DFT results

Within r²SCAN, Ti2VMo2 in R-3m is found to have a lowest optical phonon frequency at Γ (imaginary shown as negative) of 180.2 cm^-1.

NaMnCl3 (sodium manganese trichloride) in R-3 (+3% biaxial strain parallel to (11-20), zero out-of-plane strain) was studied in SevenNet-l3i5 (machine-learned potential), where its lowest optical phonon frequency at Γ (imaginary shown as negative) equals 70.28 cm^-1.